## BiMnGaO5 in Pbam
HSE06 results
calculated minimum direct energy gap: 2.44 eV
calculated band gap including spin-orbit coupling: 2.17 eV